Simulation summary

With DFT-PBEsol, we obtain for Ga6AlCN6 (space group C2221) (dopants on mutually distant sites) (remark: doubtful) an interaction energy of the pair (negative for attraction) of -0.052 eV. Calculations on InAlBP3(1 0 0) (space group Pmn21) (11.1 Å slab) with hybrid DFT (HSE06) yield a mean distance to the nearest neighbour of 2.183 Å, a distance between the film's outermost nuclei of 10.18 Å and a shortest distance between two atoms of 1.921 Å.